Computed values

The (11-1) face of monoclinic Ca3Sc4O9 (space group C2/m, no. 12) was studied in GGA-PBEsol, where its surface energy per unit area equals 1.35 J/m^2.
Within r²SCAN, the (10-10) face of hexagonal W18C19 (space group P-6, no. 174) is found to have a surface energy per unit area of 2.89 J/m^2.
Within r²SCAN, the (210) surface of Cu6CdAl8ThO24 (space group Pm-3) (remark: may be polar) is found to have a surface energy per unit area of 1.88 J/m^2.
The (110) face of orthorhombic GeV2O5 (space group Cmcm, no. 63) was studied in r²SCAN, where its surface energy per unit area equals 0.93 J/m^2.